First-principles data

| Formula | Symmetry | System | Theory | Volume [Å³/atom] |
|---|---|---|---|---|
| Chevrel-phase NpMo6Se8 | R-3, no. 148 | - | PBEsol | 20 |
| Ta2WVS8 | Imm2, no. 44 | at p = 1 GPa | r2SCAN+D3(BJ) | 18 |